Crystal & Symmetry & Method & Remark & Magnetization M [Bohr magnetons per atom] \\
\hline
La8Ta6SiTeO32 & P1 & r2SCANh & - & 0.00 \\
MgFeIr2 & Fm-3m & r2SCAN & - & 1.04 \\
CuAlBPN$_4$ & I-4 & r2SCAN & - & 0.00 \\
Li2SrGeS4 & I-42m & HSE06 & - & 0.00 \\
K$_3$SnCl$_5$ & P2$_1$/c & r2SCAN & - & 0.00 \\
InGa4Sb5 & Cmc21 & HSE06 & - & 0.00 \\
Pt$_2$AgAu$_3$ & Cmcm & r2SCAN+rVV10 & - & 0.00 \\
CsTiTa$_2$W$_8$Si$_{22}$N$_{44}$ & Pm & r2SCAN & - & 0.00 \\
Mg$_{11}$InSe$_8$S$_4$ & P1 & HSEsol & - & 0.00 \\
ThAu2AlSi & P4/nmm & r2SCAN & - & 0.00 \\
Pb4ZnBeSi4O14 & P-4 & r2SCAN & - & 0.00 \\
CuHg$_2$PCl$_2$ & I4$_1$/amd & HSE06 & - & 0.00 \\
CaCdHf$_2$O$_6$ & R3 & r2SCAN & - & 0.00 \\
Au$_{12}$As & R-3 & r2SCAN & - & 0.00 \\
WOs5Al7 & I4mm & r2SCAN & - & 0.00 \\
LaMn$_2$AsN & Cmcm & r2SCAN & - & 0.00 \\
anti-Ruddlesden–Popper Ca$_4$As$_2$O & - & r2SCAN+rVV10 & - & 0.00 \\
Li2Sc3Zr5N9 & P2/m & r2SCAN & - & 0.00 \\
Hf5Sn4 & P63/mcm & r2SCAN & - & 0.00 \\
Bi$_2$Sb$_3$Te$_5$ & Pm & r2SCAN+U+rVV10 & - & 0.00 \\
ordered In$_{0.875}$Al$_{0.125}$As & P3m1 & r2SCAN+rVV10 & - & 0.00 \\
NdMo$_6$As$_2$S$_6$ & R-3 & r2SCAN & 4f moments left out & 0.00 \\
Pt$_3$Si & Cmcm & r2SCAN & - & 0.00 \\
ZrMo$_2$O$_8$ & C2/c & r2SCAN & - & 0.00 \\